DFT results

Task: estimate the mTASK result for cubic NaK2As in F-43m.
Answer: calculated smallest direct gap 3.805 eV

Task: estimate the optB86b-vdW result for monoclinic NbBiSr2O6 in C2/m (on the lattice of Ba2BiNbO6).
Answer: calculated smallest direct gap 2.208 eV